formula; symmetry; system; experimental value; method; remark; result
InAl3Sb4(11-20) surface; R3m, no. 160; 6.6 Å thick film; -; N12; doubtful: it includes the strain energy of another functional's geometry; surface energy per unit area 0.50 J/m2
MgRh2; Fd-3m, no. 227; Ca substituting for Mg, 1 in every 8 substituted; -; MS0; -; near-Fermi-level density of states (DOS, window half-width ≈ 0.4 eV) 0.845 states/eV per atom
Ti5Ru(10-10) surface; P6_3/mmc, no. 194; 4.7 Å thick film; -; DFT-HSE06; -; near-Fermi-level density of states (DOS, window half-width ≈ 0.2 eV) 0.779 states/eV per atom
NbRuCoAg; Pmmm, no. 47; Pt substituting for Ru, 25% Pt substitution; -; WC; doubtful: the average over energy may be far from the value at the Fermi level itself, and can even change the other way; spin polarization near the Fermi level -17.75 %
WSnS3Se(110) surface; Imm2, no. 44; 10.2 Å thick film; -; mBEEF; doubtful: it includes the strain energy of another functional's geometry; surface energy per unit area 0.19 J/m2
Ga-III; I4/mmm; (110) surface, 14.0 Å film; Ga (Cmce): mean surface energy 0.767 J/m² (283 to 293 K); DFT-HSE06; doubtful: it includes the strain energy of another functional's geometry; surface energy per unit area 0.54 J/m2
Ni10InSn5; Immm; -; -; HSE03; doubtful: it includes the strain energy of another functional's geometry; excess enthalpy over a mechanical mixture of Cmmm Ni5In3 and Cmmm Ni5Sn3 -2.690 meV atom⁻¹
YTiNbIr2; I-4m2; (100) surface, 8.6 Å film; -; r²SCAN+SOC; -; E_vac − EF 4.03 eV